First-principles data

r2SCAN meta-GGA run on Y6IrRhO14 (C2) (remark: doubtful: it includes the strain energy of another functional's geometry) finished: energy relative to the composition-weighted average of Y3IrO7 and Y3RhO7 in their C2221 forms = 26.87 meV atom⁻¹